First-principles data

1. ZnIr₄FeTi₂ in P4/mmm: r²SCAN shear modulus 84 GPa, Young's modulus 225 GPa
2. GeWO4 in I41/a: r²SCAN bulk modulus 272 GPa
3. Cu4CoO5 in C2/c: r2SCAN+U net magnetic moment 0.00 μB/atom
4. YMn2Ge2 in I4/mmm: r²SCAN volume 18.1 Å³/atom